cubic Hf3Os4Ga (Im-3m)
functional: r2SCAN
shear modulus: 119 GPa
Young's modulus: 306 GPa